Computed values

DFT-HSE06 predicts that MnP-type rhodium germanide (at the r2SCAN equilibrium geometry, lattice constants ordered b < a < c) has an average Fermi velocity of 5.93 ×10⁵ m/s.

r2SCAN with spin–orbit coupling predicts that ZrRhSn in P-62c (r²SCAN geometry) has an average Fermi velocity of 2.75 ×10⁵ m/s.

DFT-r2SCAN predicts that ZrAl3-type Pd3Tl in I4/mmm (r2SCAN structure) has an average Fermi velocity of 5.58 ×10⁵ m/s.

DFT-r2SCAN gives A15 Nb$_{3}$Rh (r²SCAN geometry) an average Fermi velocity of 4.49 ×10⁵ m/s.

LAK gives Lu$_{3}$SnC in Pm-3m (r²SCAN geometry) an average Fermi velocity of 5.18 ×10⁵ m/s.

DFT-HSE06 predicts that nickel(II) telluride (NiTe) in R-3m (r²SCAN geometry) (remark: without dispersion, so weakly bound layers or chains may lie too far apart) has an average Fermi velocity of 6.67 ×10⁵ m/s.

r2SCAN with spin–orbit coupling gives NiRhP in P4/nmm (r²SCAN geometry) an average Fermi velocity of 6.42 ×10⁵ m/s.

DFT-HSE06 gives YGaI in P-3m1 (r²SCAN geometry) (remark: without dispersion, so weakly bound layers or chains may lie too far apart; its Fermi surface is small, so slight doping could change this greatly) an average Fermi velocity of 2.64 ×10⁵ m/s.